Simulation summary

| crystal | system | method | remark | result |
|---|---|---|---|---|
| free-standing (010) slab of polar orthorhombic (Pca21) ZrO2 with 6 cation layers | polar axis along c, clean surfaces | one-shot HSE06 on r2SCAN+rVV10 orbitals and geometries | not checked against measurements; the k-mesh can miss a band edge | EA (bulk band edge, mean of both faces) 2.79 eV |
| isolated slab with 5 metal-atom layers built from bulk P21/c HfO2 in the (110) orientation | no adsorbates | one-shot HSE06 on r2SCAN+rVV10 orbitals and geometries | not checked against measurements; the k-mesh can miss a band edge | bulk-based electron affinity of the surface with the higher vacuum level 1.24 eV; electron affinity E_vac − E_C (bulk E_C, lower of the two faces' vacuum levels) 1.20 eV |
| free-standing (101)-oriented anatase TiO2 film (I41/amd, 4 cation layers thick) | 2 × (NH in place of O) per 39 Å² on each face, 2×1 supercell | HSE06 on r2SCAN+rVV10 geometries | not checked against measurements; sensitive to the arrangement of H; the k-mesh can miss a band edge | EA (bulk band edge, mean of both faces) 3.46 eV |
| free-standing (101) slab of polar orthorhombic (Pca21) Hf0.5Zr0.5O2 with 4 cation layers | bare faces, alternately stacked Hf and Zr planes, polar direction parallel to c | HSE06 on r2SCAN+rVV10 geometries | not checked against measurements; the k-mesh can miss a band edge | electron affinity from the bulk CBM at the positive polar surface 0.96 eV; electron affinity from the bulk CBM at the negative polar surface 1.96 eV |
| a free-standing (110) film of 4 cation layers cut from rutile (P42/mnm) SnO2 | at +2% biaxial strain, bare | r2SCAN+rVV10 | not checked against measurements; the k-mesh can miss a band edge | EA (bulk band edge, mean of both faces) 6.69 eV |
| substrate-free cubic CeO2 film (Fm-3m fluorite phase, (100) orientation, 3 cation layers) | no adsorbates | one-shot HSE06 on r2SCAN+rVV10 orbitals and geometries | not checked against measurements; one-shot gaps come out too wide in this compound; the k-mesh can miss a band edge | electron affinity averaged over both surfaces 3.38 eV; computed E_g (counting any surface states) 4.28 eV |
| free-standing α-Ga2O3(01-12) slab (corundum, R-3c) with 7 cation layers | Miller indices referred to a 5.0 × 5.0 × 13.4 Å cell, clean surface | r2SCAN+rVV10 | not checked against measurements; the k-mesh can miss a band edge | bulk-based electron affinity of the surface with the higher vacuum level 5.14 eV; electron affinity E_vac − E_C (bulk E_C, lower of the two faces' vacuum levels) 3.82 eV |
| free-standing wurtzite (P6_3mc) AlN(10-10) slab with 6 cation layers | 4 adsorbed H2O per face in a 2×1 cell (31 Å²) | one-shot HSE06 on r2SCAN+rVV10 orbitals and geometries | not checked against measurements; sensitive to the arrangement of H; the k-mesh can miss a band edge | EA (bulk band edge, mean of both faces) 2.00 eV |
| free-standing (100) film of 3 cation layers cut from body-centred tetragonal (P42/mnm) GaN | Miller indices referred to a 5.5 × 5.5 × 3.2 Å cell, clean surface | HSE06 on r2SCAN+rVV10 geometries | not checked against measurements; the k-mesh can miss a band edge | EA (bulk band edge, mean of both faces) 3.10 eV |